Computed values

| Compound | Space group | Case | Functional | Remark | Fermi-contact hyperfine coupling a for silicon-29 [MHz] | Anisotropic ²⁹Si hyperfine constant b (A∥ = a + 2b) [MHz] |
|---|---|---|---|---|---|---|
| 3C-carborundum | F-43m | Fe replacing Si (FeSi), 3C polytype, charge +1, spin 1/2, about D2d symmetry, nucleus: Si with 4 C at 1.88 to 1.92 Å, 3.09 Å from the atom with the most spin, mean of 4 alike | DD-PBE0 on HSE06 geometries | the ground state is unsure; may be spin-contaminated; the isotropic part lacks core polarization | -24.7 | -2.54 |
| elemental silicon-I | - | In on a lattice site neighboring Pt on a lattice site (InSi–PtSi), charge 0, spin 1/2, about Cs symmetry, nucleus: Si with 4 Si at 2.35 to 2.36 Å, 3.76 Å from the atom with the most spin, mean of 2 alike | HSE | the isotropic part lacks core polarization | -18.3 | -3.74 |